Computed values

Sn2GaIn6(100) surface [C2/m], 6.2 Å film by optB88-vdW (remark: doubtful) => DOS within ~0.2 eV of E_F 0.408 states/eV per atom
Al8Ag3Y3 [C2/m], zinc substitutional on aluminum (ZnAl) (5-fold site), 1 in 16 by DFT-r2SCAN => DOS within ~0.4 eV of E_F 0.293 states/eV per atom
TiCrAlC [P-6m2], (11-20) surface, 5.8 Å film by r2SCAN+rVV10 => computed energy gap 0.00 eV
CuAu-ordered copper aluminum selenide [P-4m2], zinc substitutional on copper (ZnCu), 1 in 8 by r2SCAN+rVV10 => highest spin moment of any atom 0.064 μ_B
Sn₆SiO₈ [I-4m2], Re replacing Sn, substitution level 1/12 by DFT-HSE06 => computed energy separation between the highest filled and lowest empty states 0.752 eV, total magnetization of the cell 1 μ_B, highest spin moment of any atom 0.957 μ_B
Pb3MgS4(11-20) surface [R-3m], 8.1 Å film by DFT-HSE06 => computed energy gap 2.45 eV
AgPt12Mg3 [P4/mmm], neutral magnesium on the platinum site (MgPt) (site 3 of 5), 32-atom cell by DFT-PBEsol => DOS within ~0.4 eV of E_F 0.732 states/eV per atom
Pt3Co4(100) surface [I4/mmm], 6.6 Å film by MACE-MPA-0 (machine-learned potential) => surface formation energy 2.08 J/m2
Mo6W3Nb [P21/m] by DFT-r2SCAN => a-axis length 7.768 angstrom, lattice parameter b 4.477 angstrom, c-axis lattice parameter 9.513 angstrom, density 12.72 g cm⁻³, nearest-neighbor distance averaged over all atoms 2.713 angstrom, ∠(a, c) of the conventional cell 105.7 deg
Mo2Ta2C3(010) surface [C2/m], 4.6 Å film by AM05 (remark: doubtful: it includes the strain energy of another functional's geometry) => surface formation energy 3.50 J/m2
AlAuNiHf [P-3m1], tantalum substitutional on hafnium (TaHf), 1 in 8 by DFT-r2SCAN => DOS within ~0.4 eV of E_F 0.422 states/eV per atom
Al2NiIr2MnZr2 [P-4m2], neutral iridium vacancy defect (VIr) (site 1 of 2), 32-atom cell, from the pure elements by MACE-MPA-0 (machine-learned potential) => ΔE_f 2.10 eV
Zr6B2CS3(100) surface [C2/m], 7.5 Å film by r2SCAN+SOC => computed energy gap 0.00 eV
Ir6MnTi5 [Immm], zirconium substitutional on titanium (ZrTi) (next to 8 Ir), 1 in 10 by DFT-r2SCAN => DOS within ~0.4 eV of E_F 0.625 states/eV per atom, spin polarization around the Fermi energy -16.57 %, total magnetization of the cell 6.358 μ_B, highest spin moment of any atom 3.936 μ_B
SnPb5S4Se2(10-10) surface [P-3m1], 7.3 Å film by DFT-r2SCAN => nearest-neighbor distance averaged over all atoms 2.748 angstrom, extent of the slab's atomic coordinates along the surface normal 6.550 angstrom, minimum atomic pair distance r_min 2.618 angstrom
NiFeCaSi2 [I-4m2], chromium substitutional on iron (CrFe), 1 in 5 by DFT-r2SCAN => substitution energy E_sub 0.02 eV
yttrium aluminium monoclinic [P21/c] by DFT-PBEsol => static dielectric constant κ 14.7
MnSbTe [P21/c] by PBEsol+SOC => total magnetic moment per atom 0.48 μ_B/atom
Co4ZrHf2Si4 [Immm], neutral hydrogen at an interstitial site (H_{i}), 33-atom cell, from the pure elements by DFT-r2SCAN => ΔE_f 0.13 eV
SnZnCa2 [P4/mmm], neutral calcium vacancy defect (VCa), 32-atom cell by HSE12s => DOS within ~0.4 eV of E_F 0.309 states/eV per atom
Ga4Pt2RhBa [R-3m] by DFT-HSE06 => DOS within ~0.2 eV of E_F 0.407 states/eV per atom
iron monoboride [P-6m2] by SCAN+rVV10 => DOS within ~0.4 eV of E_F 0.405 states/eV per atom
scheelite-type lutetium vanadate(101) surface, 13.5 Å film by DFT-PBEsol => VBM depth below vacuum 6.13 eV
ZnIn3AsSe4 [P1], Cd substituting for In (site 2 of 3), 1 in 12 by DFT-PBEsol => computed maximum gap around the Fermi energy 0.732 eV, computed energy separation between the highest filled and lowest empty states 0.000 eV
AuMg2BaSi [Fmm2] by DFT-r2SCAN => DOS within ~0.4 eV of E_F 0.399 states/eV per atom
Mo2Ti(11-20) surface [P-3m1], 8.8 Å film by DFT (LDA) => E_vac − E_F 4.80 eV
InGa4P2Sb3 [Cm], Si substituting for Ga (next to 1 P and 3 Sb), 1 in 12 by DFT (LDA) (remark: doubtful: it includes the strain energy of another functional's geometry) => substitution energy E_sub 1.18 eV
Bi2PdRuHf2 [I-42d] by DFT (LDA) => computed energy gap 0.19 eV
Ru3Nb2Ti(10-10) surface [P-3m1], 15.2 Å film by r2SCAN+SOC (remark: doubtful: the cells may differ in a second way, such as a distortion that only some of them made, so their differences needn't come from the stated change) => DOS within ~0.2 eV of E_F 0.713 states/eV per atom
VZr2Se6 [R-3] by rVV10 => enthalpy of formation -1.04 eV atom⁻¹
Ru3NbSi2 [P4/mmm], neutral ruthenium on the silicon site (RuSi), 24-atom cell, from the pure elements by DFT-HSE06 (remark: doubtful: it includes the strain energy of another functional's geometry) => ΔE_f 2.86 eV
Ga4Ni3MnY2 [P-4m2] by DFT-PBEsol => DOS within ~0.4 eV of E_F 0.683 states/eV per atom, spin polarization around the Fermi energy -10.54 %, highest spin moment of any atom 2.738 μ_B